Q: What does r²SCAN+SOC give for Au2InPd7Sn2 in Cm?
A: The DOS near E_F (about ±0.4 eV) is 0.405 states/eV per atom.

Task: estimate the PBEsol result for Hf2CoNiSi2Ge2 in Pm (Pm site ordering, fraction of unlike pairs = 75%).
Answer: average volume per atom 14.5 Å^3/atom